First-principles data

Calculations on orthorhombic Cu6 Ni1 Sn1 (Pmmn) with r2SCAN meta-GGA yield a formation energy of -0.04 eV per atom.
With r2SCAN meta-GGA, we obtain for triclinic Ba1 Hf1 Sn1 Te5 (P-1) a formation energy of -0.92 eV per atom.
With r2SCAN meta-GGA, we obtain for GaTiN2 (P2/m) a formation energy of -0.86 eV per atom.
Calculations on triclinic Ag5 S4 Ti1 (P-1) with r2SCAN+rVV10 yield a formation energy of -0.49 eV per atom.
Calculations on CuSi3 (Cmcm) with r2SCAN meta-GGA yield a formation energy of 0.27 eV per atom.
Calculations on triclinic Bi1 Mg3 O5 (P-1) with r2SCAN+rVV10 yield a formation energy of -2.36 eV per atom.
With r2SCAN+U, we obtain for orthorhombic Al1 Co1 Cr1 O4 (Imma) a formation energy of -2.48 eV per atom.
With r2SCAN+rVV10, we obtain for orthorhombic Ru1 S2 (Pnnm) a formation energy of -0.70 eV per atom. When Ru1 S2 (Pa-3) is measured, the formation enthalpy is -0.681 eV/atom (single crystal).
With r2SCAN meta-GGA, we obtain for GeBO3 (C2) a formation energy of -1.98 eV per atom.
With r2SCAN meta-GGA, we obtain for TaVGe2 (C2/c) a formation energy of -0.33 eV per atom.
Calculations on trigonal Ag2 Cl3 Li1 (P-3m1) with r2SCAN meta-GGA yield a formation energy of -1.10 eV per atom.
With HSEsol, we obtain for HgIn2GeAs4 (I-42m) a formation energy of -0.18 eV per atom.